Computed values

r2SCAN ΔSCF run on 2H-MoS2 (No. 194), Ti-H pair (Ti_Mo–H_i), 2H polytype, at the measured lattice, charge -1, atom: S with 1 H at 1.36 Å, 2 Mo at 2.38 Å and 1 Ti at 2.39 Å, 1.4 Å from the defect (remark: such values missed their lab check, which had only other elements) finished: core-level S 2p binding-energy shift (relative to the perfect crystal) = 0.96 eV, initial-state part of the S 2p shift (relative to the perfect crystal) = 0.61 eV, final-state (screening) part of the S 2p shift (relative to the perfect crystal) = 0.35 eV